AgIrZrSc in No. 216, Ag_Zr× defect, 32-atom simulation cell, with respect to the elemental phases by PBEsol => E_form 0.61 eV
Au2CdO4 in I41/a by HSE06 => volume per atom 12.8 A^3/atom